At the DFT-r2SCAN level, NbV4In (F-43m) shows a ⟨q_Bader⟩(Nb) of 0.37 e, a ⟨q_Bader⟩(V) of 0.02 e and a ⟨q_Bader⟩(In) of -0.45 e. According to r2SCAN+U+rVV10, CsScVI6 (P312) has a Weiss temperature θW of 4.2 K. According to DFT-HSE06, Pb2YTaO6 (C2/m) has a theoretical smallest direct gap of 3.24 eV, a theoretical energy gap including spin-orbit interaction of 2.76 eV and a theoretical direct gap Eg,dir with spin-orbit coupling included of 2.94 eV. According to DFT-r2SCAN, Lu5Sn3O (I4/mcm) has a heat of formation of -1.32 eV atom⁻¹. At the DFT-r2SCAN level, MnHfSi (P4/nmm) shows a hafnium 5d occupation number per atom of 3.2, a mean energy of the filled hafnium 5d states measured from the Fermi level of -2.32 eV, a manganese 3d occupation number per atom of 5.9, a mean energy of the filled manganese 3d states measured from the Fermi level of -2.13 eV, a silicon 3p occupation number per atom of 3.2 and a mean energy of the filled silicon 3p states measured from the Fermi level of -3.38 eV. According to r2SCAN+rVV10 shifted to the HSE06 gap, PCl6I (P-42_1m) has a n(0) of 1.90, a high-frequency dielectric constant of 3.61, a RI at 589 nm of 1.97, a long-wavelength refractive-index anisotropy of 0.107, a birefringence at a wavelength of 589 nm of 0.120 and a reciprocal dispersive power of 16. At the DFT-r2SCAN level, Mo6Ti (R-3m) shows an unscreened plasma frequency of 6.03 eV, a root-mean-square Fermi velocity of 6.85 ×10⁵ m/s, a product of resistivity and mean free path of 9.85 ×10⁻¹⁶ Ω m², a minimum unscreened plasma frequency of 5.49 eV, a highest plasma frequency ωp in any direction of 6.28 eV and a resistivity × MFP along the best axis of 9.47 ×10⁻¹⁶ Ω m². At the r2SCAN+rVV10 level, CoSb2O3At2 (P-1) shows a ΔE_hull of 22 meV atom⁻¹, a mass per unit volume of 6.64 g/cc and a DFT+SOC formation energy of -0.926 eV atom⁻¹.